Within r²SCAN, CeOsSi (cerium osmium silicide) (P4/nmm) is found to have a zz component of the Os electric-field-gradient tensor in its principal axis system of 10.1 ×10²¹ V/m², a quadrupole asymmetry parameter for osmium of 0.00, a magnitude of the Os quadrupole coupling constant of 210 MHz, a highest ν_NQR(Os) of 105 MHz and a zz component of the Si electric-field-gradient tensor in its principal axis system of -0.18 ×10²¹ V/m². The 197Au Mössbauer spectrum of Ni2Pd6Au (C2/m) was studied in r²SCAN, where its nuclear quadrupole splitting of Au equals 0.30 mm/s, its zz component of the Au electric-field-gradient tensor in its principal axis system equals 2.65 ×10²¹ V/m² and its quadrupole asymmetry parameter for gold equals 0.58. Na2ScTiS4 (sodium scandium titanium sulfide) (P2/m) was studied in r²SCAN shifted to the HSE06 gap, where its direct optical absorption coefficient α at λ = 589 nm equals 11 per μm. BaCoGe (Cmme) was studied in r²SCAN+SOC, where its magnetic anisotropy constant K equals 0.22 MJ/m³ and its magnetic anisotropy energy (MAE) equals 0.12 meV per magnetic atom. Within r²SCAN+rVV10 shifted to the HSE06 gap, C30H8F10N4 (P-1) is found to have a direct optical absorption coefficient α at λ = 589 nm of 7.0 per μm. Co2AuZn3 intermetallic (Cmmm) was studied in r²SCAN, where its magnitude of the Au quadrupole coupling constant equals 255 MHz and its highest ν_NQR(Au) equals 128 MHz. Within r²SCAN, the 197Au Mössbauer effect in IrAuSn2 intermetallic (P-3m1) is found to have a nuclear quadrupole splitting of Au of -3.23 mm/s, a zz component of the Au electric-field-gradient tensor in its principal axis system of -30.4 ×10²¹ V/m² and a quadrupole asymmetry parameter for gold of 0.00. Fe8Ni2Ge (iron nickel germanide) (C2/m) was studied in r²SCAN+SOC, where its magnetic anisotropy constant K equals 0.31 MJ/m³, its magnetic anisotropy energy (MAE) equals 0.025 meV per magnetic atom, its μ₀H_a equals 0.37 T, its dimensionless magnetic hardness (κ) equals 0.30 and its theoretical maximum energy product equals 507 kJ/m³. Within r²SCAN+SOC, hole carriers in LaCuSi (lanthanum copper silicide) (P63/mmc) (remark: The undoped crystal's own electrons and holes change the coefficient by 10 μV/K or more up to 10²¹ per cm³ at 300 K, up to 10²¹ at 600 K and up to 10²¹ at 900 K, and the second set's often at heavier doping and lower temperature too. Those values, of which some even have their sign reversed, hang on the overlap, and on giving electrons and holes the same relaxation time. r2SCAN can close a real gap. HSE06 gives these bands no gap) is found to have a Seebeck coefficient α for a doping density of 1e+18/cm³ at 300 K of -9 μV/K, a Seebeck coefficient α for a doping density of 1e+19/cm³ at 300 K of -9 μV/K, a Seebeck coefficient α for a doping density of 1e+20/cm³ at 300 K of -9 μV/K and a Seebeck coefficient α for a doping density of 1e+21/cm³ at 300 K of -2 μV/K. Within r²SCAN, K3YIr2O9 (potassium yttrium iridium oxide) (P63/mmc) is found to have a lowest magnon propagation speed of 5.7 km s⁻¹. Within r²SCAN+rVV10, KBiHgSe3 (potassium bismuth mercury selenide) (P21/m) is found to have a zz component of the Hg electric-field-gradient tensor in its principal axis system of 16.0 ×10²¹ V/m², a quadrupole asymmetry parameter for mercury of 0.46, a magnitude of the Hg quadrupole coupling constant of 150 MHz and a highest ν_NQR(Hg) of 77.4 MHz. the MgB9N (10-11)/Bi2O2Se (112) interface was studied in r²SCAN+rVV10 with HSE06 band edges, where its barrier height for holes going from MgB9N to Bi2O2Se equals 0.18 eV and its barrier height for electrons going from Bi2O2Se to MgB9N equals 1.68 eV. Within r²SCAN, Y4MgAu intermetallic (F-43m) is found to have a zz component of the Au electric-field-gradient tensor in its principal axis system of 47.2 ×10²¹ V/m² and a quadrupole asymmetry parameter for gold of 0.00. Interstitial Mg in amorphous La2Si2O7 (mean over sites) was studied in HSE (remark: this method failed its lab check; a learned potential made the glass; only 3 of 6 sites gave a value), where its Hubbard correlation energy U_eff of the center with charge +1 equals -0.13 eV. Within r²SCAN, Ca2Cu2Au intermetallic (C2/m) is found to have a zz component of the Au electric-field-gradient tensor in its principal axis system of 11.6 ×10²¹ V/m², a quadrupole asymmetry parameter for gold of 0.53, a magnitude of the Au quadrupole coupling constant of 153 MHz and a highest ν_NQR(Au) of 80.3 MHz. Ni6Pt2Sb (P-1) was studied in r²SCAN+SOC, where its m_orb(Pt) for M ∥ [1 −0.36 −0.61] equals 0.100 μB and its m_orb(Pt) for M ∥ [−0.27 1 −0.26] equals 0.088 μB. Within r²SCAN+SOC, Nb6CoRu5 intermetallic (C2/m) is found to have a magnetic anisotropy constant K of 0.037 MJ/m³ and a magnetic anisotropy energy (MAE) of 0.043 meV per magnetic atom. NiCu intermetallic (Pnma) was studied in r²SCAN+SOC, where its magnetic anisotropy constant K equals 0.29 MJ/m³, its magnetic anisotropy energy (MAE) equals 0.039 meV per magnetic atom, its μ₀H_a equals 2.8 T, its dimensionless magnetic hardness (κ) equals 2.34 and its theoretical maximum energy product equals 13 kJ/m³. Pd3PtB2 (Pm) was studied in r²SCAN, where its zz component of the Pt electric-field-gradient tensor in its principal axis system equals 13.9 ×10²¹ V/m² and its quadrupole asymmetry parameter for platinum equals 1. Within r²SCAN+SOC, V2Co2Pd intermetallic (P4/mbm) is found to have a magnetic anisotropy constant K of 0.33 MJ/m³ and a magnetic anisotropy energy (MAE) of 0.064 meV per magnetic atom. Within r²SCAN+SOC, CoPtGe (cobalt platinum germanide) (P21/m) is found to have an orbital moment μ_L of Co with magnetisation parallel to [201] of 0.062 μB, an orbital moment μ_L of Pt with magnetisation parallel to [201] of 0.009 μB, an orbital moment μ_L of Ge with magnetisation parallel to [201] of 0.000 μB, a m_orb(Co) for M ∥ [1 0 −0.94] of 0.054 μB, a m_orb(Pt) for M ∥ [1 0 −0.94] of 0.012 μB and a m_orb(Ge) for M ∥ [1 0 −0.94] of 0.002 μB. Within r²SCAN, Ir4PdAl5 (P4/mmm) is found to have an energy of the lowest plasmon mode of 20.94 eV. CuAlSeS (Cc) was studied in r²SCAN (remark: signs depend on the cell's orientation), where its electrooptic constant r31 equals 0.25 pm/V, its electrooptic constant r21 equals 0.18 pm/V, its electrooptic constant r11 equals 0.02 pm/V and its electrooptic constant r33 equals 0.02 pm/V. Within r²SCAN, Zr3CN2 (Immm) is found to have a root-mean-square displacement of Zr along one axis at 0 K of 0.032 Å, a root-mean-square displacement of C along one axis at 0 K of 0.051 Å and a root-mean-square displacement of N along one axis at 0 K of 0.052 Å.